| compound | space group | theory | result |
|---|---|---|---|
| Zn2Pt5Pd2 | C2/m, monoclinic | r2SCAN | interband ε_2 at 0.5 eV 131; interband ε_2 at 0.75 eV 79; interband ε_2 at 1 eV 54; interband ε_2 at 1.25 eV 43; interband ε_2 at 1.5 eV 39; interband ε_2 at 2 eV 24 |
| ordered Hf0.8Zr0.2Ru | P4/mmm, tetragonal | r2SCAN | interband ε_2 at 3 eV 18; interband ε_2 at 5 eV 16 |